Within vdW-DF2, CHF₃ on the unpassivated, Ti-terminated (111) surface of TiN (adsorbed without dissociation, 1.08/nm²) is found to have a shortest adsorbate–surface F–Ti distance of 2.52 angstrom.